Si₂Zr₃ in No. 127 / G0W0@r2SCAN / G0W0/r2SCAN relative band narrowing at E_F: 3 % / width of the occupied bands in r²SCAN-based single-shot GW: 5.21 eV / G0W0 quasiparticle weight at the Fermi level (r2SCAN starting point): 0.71
BaBiHg₂ in No. 225 / G0W0@r2SCAN / G0W0/r2SCAN relative band narrowing at E_F: -1 % / width of the occupied bands in r²SCAN-based single-shot GW: 5.89 eV / G0W0 quasiparticle weight at the Fermi level (r2SCAN starting point): 0.738
Bi5S7 in C2/m / G0W0@r2SCAN / G0W0/r2SCAN relative band narrowing at E_F: -4 % / width of the occupied bands in r²SCAN-based single-shot GW: 0.75 eV / G0W0 quasiparticle weight at the Fermi level (r2SCAN starting point): 0.708
GaSe₈Zr₄ in No. 166 / G0W0@r2SCAN / G0W0/r2SCAN relative band narrowing at E_F: -7 % / width of the occupied bands in r²SCAN-based single-shot GW: 6.06 eV / G0W0 quasiparticle weight at the Fermi level (r2SCAN starting point): 0.653